First-principles data

Task: estimate the PBEsol+DMFT at 600 K with a fixed double counting result for CoCu in P-6m2.
Answer: magnetic ions' share of the states at the poorer edge of the gap by DMFT, taken as 0 if there is no gap or a wide band sets it 0.00 %

Task: estimate the PBEsol+DMFT at 600 K with a fixed double counting result for tetragonal B2Fe2Y in I4/mmm, #139 (double counting: fixed, bands: pbesol, kelvin: 600).
Answer: magnetic ions' share of the states at the poorer edge of the gap by DMFT, taken as 0 if there is no gap or a wide band sets it 0.00 %

Task: estimate the PBEsol+DMFT at 600 K with a fixed double counting result for tetragonal Co3Cu4Ni2Pd in P4/mmm, #123 (double counting: fixed, bands: pbesol, kelvin: 600).
Answer: magnetic ions' share of the states at the poorer edge of the gap by DMFT, taken as 0 if there is no gap or a wide band sets it 0.00 %

Task: estimate the r2SCAN+DMFT at 600 K with a fixed double counting result for hexagonal Fe5Mn in P6/mmm, #191 (double counting: fixed, bands: r2scan, kelvin: 600).
Answer: magnetic ions' share of the states at the poorer edge of the gap by DMFT, taken as 0 if there is no gap or a wide band sets it 0.00 % and mean lasting moment of the Mn atoms by DMFT 3.89 μB